amorphous InGaZnO4 with a low mass density of 5.24 g cm⁻³, Zn atom (bonded to 4 O; 2.45 Å from the defect) at interstitial H (charge +1; as a hydroxyl; nearest metals Zn at 2.5 Å, In at 2.7 Å, Ga at 3.2 Å, Ga at 3.4 Å and Zn at 3.5 Å) / LAK on r2SCAN geometries (remark: such values missed their lab check; a learned potential made the glass) / quadrupole coupling C_Q of ⁶⁷Zn: 20.7 MHz